Calculated properties

Crystal & Space group & System & Functional & Remark & Result \\
\hline
Zn/Zr co-doped rocksalt GaN with 12.5% Zn and 12.5% Zr on the cation sites & - & fully relaxed, single Ga36Zn6Zr6N48 SQS & r²SCAN+rVV10 & - & effective coordination number of N 5.8; mean bond length of N 2.135 Å \\
LaPd5 & P6/mmm & cell and coordinates from the r²SCAN meta-GGA & r2SCAN meta-GGA & - & mean Fermi velocity 3.87 ×10⁵ m/s \\
aqueous conversion of [Pb(C2H6O7P2)(H2O)3] (roughly square pyramidal, singlet, ligand bound by 2 phosphoryl O, protonated at alcohol O and phosphoryl O ×2) to [Pb(C2H6O7P2)(H2O)2] (seesaw, singlet, ligand bound by 2 phosphoryl O, protonated at alcohol O and phosphoryl O ×2) & - & balanced by liquid water; ligand, in any protonation state: 1-hydroxyethane-1,1-diphosphonate & r²SCAN-D4/SMD//B3LYP-D4 with no outer waters & not checked against measurements & standard Gibbs energy change at 25 °C -1.7 kJ/mol \\
the reaction SiH4* → SiH3* + H* on Si-terminated C54-TiSi2(111) precovered with 8.8 Br per nm² & - & 1.36 nm² cell & harmonic transition-state theory on r²SCAN+rVV10//rev-vdW-DF2 & the same calculation in rev-vdW-DF2 missed its lab check on clean surfaces' barriers; the surface itself rearranges; the layer rearranges into a lower form than its reference; the layer has a lower arrangement that the search missed; the barrier may be too high, as the path starts above the reactants' lowest state; counts from the reactant's rearranged layer; the top may be too high, as its layer is in a higher form than the reactant's; the search may have missed a lower arrangement of the layer; may include a further rebuilding of the surface; the layer is metastable & log10 of the forward rate constant in s⁻¹ (200 °C) -1.3; log10 of the forward rate constant in s⁻¹ (300 °C) 0.8; log10 of the forward rate constant in s⁻¹ (400 °C) 2.2 \\
zinc blende AlN doped with 25% Y on the cation sites & - & fully relaxed, single Al36Y12N48 SQS & r2SCAN meta-GGA & not checked against measurements & energy relative to the wurtzite phase 150.7 meV per formula unit \\
H/Ru(0001) (θ = 1 ML, fcc hollows) & - & reaction Ru(EtCp)2 → C14H17Ru* + H* (by C-H scission; Ru(EtCp)2 = bis(ethylcyclopentadienyl)ruthenium), surface cell area 1.01 nm², p = 10 Pa & transition-state theory on optB88-vdW//r²SCAN+rVV10 & r2SCAN+rVV10 missed its lab check on sticking probabilities; another reaction may be faster & Arrhenius activation energy of the reaction from the adsorbed state (250 °C) 1.71 eV; log10 of the rate constant of the reaction from the adsorbed state in s⁻¹ (250 °C) -4.4; log10 of the reverse rate constant in s⁻¹ (250 °C) 12.9; log10 of the reaction probability per collision (250 °C) -11.9 \\
Cd adatom on free-standing 1H-WSe2 monolayer with a W monovacancy & - & landing site for approach from below & r²SCAN+rVV10 & - & Bader charge of Cd 0.81 e; Hirshfeld moment of Cd 0.05 μB; net spin moment 2 μB; shortest Cd-Se distance 2.71 Å \\
scandium trialuminide (Al3Sc) & Pm-3m & freestanding (111) thin film (t = 1.18 nm), 5 layers of atoms, upper face decorated with ordered nitrogen adatoms (3.5 nm⁻²), J ∥ [10-1], T = 300 K & r2SCAN meta-GGA & not checked against measurements & ballistic conductance per width 4.61 G₀/nm; ballistic conductance per cross-sectional area 0.303 ×10¹⁵ S/m²; ratio to the bulk's ballistic conductance per area 0.530; ratio to the bulk's conductivity (at the same constant relaxation time) 0.257; ratio to the clean film's ballistic conductance (along the same crystal direction) 0.891 \\
H interstitial in an amorphous In-Ga mixed oxide (In:Ga = 1:2 by moles of metal) & - & q = -1, H attached to an O that binds Ga at 2.02 Å, In at 2.26 Å and In at 2.35 Å, with the second-nearest O 1.71 Å from H & r2SCAN meta-GGA & a learned potential made the glass; this method's wavenumbers just missed their lab check & harmonic O-H stretch wavenumber 3146 cm-1; O-H bond length 0.994 Å; Bader charge of H 0.62 e \\
hexagonal lanthanum(III) oxide & P-3m1 & Re at the La position, dopant-favourable growth limit, (Δμ_Re, Δμ_La) = (0, -4.58) eV with respect to the elements & r²SCAN with HSE06 band edges & an unsure finite-size correction; not checked against measurements & formation energy with Fermi level at valence band top (charge -4) 20.45 eV \\
gaseous MoH(CO)3 & - & name: tricarbonylhydridomolybdenum & ωB97X-D3(BJ) & - & zero-point energy 0.822 eV; lowest harmonic wavenumber 81 cm-1; highest harmonic wavenumber 2136 cm-1 \\
cubic gallium(III) antimonide & - & Ti at the Ga position & HSE06 hybrid DFT & - & distance from the Ti atom to its nearest neighbour, Sb (charge 0) 2.70 Å; displacement of the Ti atom from the lattice site (charge 0) 0.15 Å; distance from the Ti atom to its nearest neighbour, Sb (charge -1) 2.70 Å; displacement of the Ti atom from the lattice site (charge -1) 0.06 Å \\
polar o-HfO2 with 6.25% of the cations replaced by Al and 1.56% of the O sites left vacant as compensation & - & (111) epitaxial film, biaxial strain of +1%, alloy modelled by one Hf30Al2O63 SQS, spatially uniform switching via a tetragonal structure & DFT-LDA & not checked against measurements; the tetragonal structure is distorted & switching barrier 61.0 meV per formula unit; energy of the reversed state relative to the start, with the dopants left in place 40.6 meV per formula unit; spontaneous polarization (half the charge switched along c) 46.6 μC/cm² \\
free pair of neutral molybdenum and palladium atoms & - & most stable electronic state found & scalar-relativistic r²SCAN & - & highest occupied orbital energy (0.7 Å apart) -4.35 eV; highest occupied orbital energy (0.8 Å apart) -3.86 eV; highest occupied orbital energy (0.9 Å apart) -4.25 eV; highest occupied orbital energy (1 Å apart) -4.22 eV; highest occupied orbital energy (1.1 Å apart) -4.16 eV; highest occupied orbital energy (1.2 Å apart) -3.61 eV \\
HfO2/SiO2 on Si0.75Ge0.25(001) strained to Si & - & O vacancy (charge 0; 2.2 Å into the amorphous SiO2 from the Si0.75Ge0.25/SiO2 interface at the channel's upper face; nearest its centre are Si at 1.2 Å, Si at 1.4 Å and O at 2.2 Å) in a stack & PBEsol on HSE06 geometries & atoms' shifts narrowly missed their lab check; one small model of the interface; the alloy is an ordered stand-in & initial-state O 1s binding-energy shift caused by the defect (one atom 2.8 Å from the defect's centre) -0.05 eV; initial-state Si 2p binding-energy shift caused by the defect (one atom 3.3 Å from the defect's centre) -0.05 eV; initial-state Si 2p binding-energy shift caused by the defect (one atom 3.4 Å from the defect's centre) -0.02 eV; initial-state Si 2p binding-energy shift caused by the defect (one atom 3.5 Å from the defect's centre) 0.05 eV; initial-state O 1s binding-energy shift caused by the defect (one atom 3.7 Å from the defect's centre) -0.02 eV; initial-state O 1s binding-energy shift caused by the defect (mean over 2 atoms 3.8 Å from the defect's centre) -0.05 eV \\
free pair of neutral chromium and molybdenum atoms & - & lowest state found, impact parameter b = 0, vs. Ecm & scalar-relativistic PBE0 & not checked against measurements & distance of closest approach (at 1000 eV) 0.589 Å; distance of closest approach (at 3000 eV) 0.4076 Å \\
LaF3(0001) & - & reaction La* + 3 F* + SiBr4(g) → La vacancy + LaF2Br(g) + SiFBr3(g) at a top La atom (originally bonded to 9 F), 1.33 nm² cell & RPBE//r²SCAN+rVV10 & r2SCAN+rVV10 missed its lab check on which materials etch & overall reaction energy per atom removed 2.58 eV \\
180° ferroelectric domain wall lying in the (10-10) plane of wurtzite Al0.741Mg0.130Zr0.130N & - & IDB* zigzag wall, one random alloy configuration, 216-site supercell & r²SCAN+rVV10 & - & lattice constant a (of a single domain) 3.216 Å; lattice constant c (of a single domain) 5.008 Å \\
amorphous phase of In-Ga-Zn-O with 5:1:6 cation stoichiometry & - & Zn atom (bonded to 5 O at 1.93 to 2.29 Å), pristine, quenched model 2 & r2SCAN meta-GGA & such values missed their lab check; a learned potential made the glass & quadrupole coupling C_Q of ⁶⁷Zn 18.0 MHz; field-gradient asymmetry η 0.45 \\
quartz (silicon dioxide) & P3221 & C in an interstitial position, in the q = 0 charge state & r2SCAN meta-GGA & such values missed their lab check & initial-state O 1s binding-energy shift from the perfect crystal (one atom 0.6 Å from the defect's centre) 0.26 eV; initial-state O 1s binding-energy shift from the perfect crystal (mean over 2 atoms 2.8 Å from the defect's centre) 0.00 eV; initial-state O 1s binding-energy shift from the perfect crystal (one atom 2.9 Å from the defect's centre) 0.14 eV; initial-state O 1s binding-energy shift from the perfect crystal (one atom 3.0 Å from the defect's centre) -0.09 eV; initial-state O 1s binding-energy shift from the perfect crystal (one atom 3.1 Å from the defect's centre, the lower in value of 2 sorts there) -0.15 eV; initial-state O 1s binding-energy shift from the perfect crystal (one atom 3.1 Å from the defect's centre, the higher in value of 2 sorts there) -0.03 eV \\
tetragonal (P42/nmc) Hf0.5Zr0.5O2 with Zn on 3.12% of the cation sites and compensating vacancies on 1.56% of the O sites & - & clamped to the polar phase's (111) plane at 0% biaxial strain, in its own lowest orientation, one quasi-random Zr16Hf15ZnO63 cell & DFT-LDA & not checked against measurements & shortest edge of the pseudocubic cell 5.019 Å; middle edge of the pseudocubic cell 5.019 Å; longest edge of the pseudocubic cell 5.112 Å \\
zircon-type ZrSiO4 & - & P at the Si position, charge +1, atom: O with 1 P at 1.54 Å and 2 Zr at 2.23 to 2.36 Å, 1.5 Å from the defect & HSE06 ΔSCF on r²SCAN geometries & such values missed their lab check & core-level O 1s binding-energy shift (relative to the perfect crystal) 1.39 eV \\
AlMe3 adsorbed on hydroxylated monoclinic HfO2(-111), with 2.3 terminal OH and 2.3 bridging OH per nm² & - & 0.76 intact molecules per nm² & r²SCAN+rVV10 & not checked against measurements; counts from the monomer, though the vapour can be largely dimers & adsorption energy (negative if bound) -2.17 eV \\
amorphous In-Zn oxide (In:Zn = 1:1) & - & Zn atom (bonded to 4 O at 1.95 to 2.04 Å), defect-free, quenched sample 4 & HSE06 on r²SCAN geometries & such values missed their lab check; a learned potential made the glass & quadrupole coupling C_Q of ⁶⁷Zn 28.1 MHz \\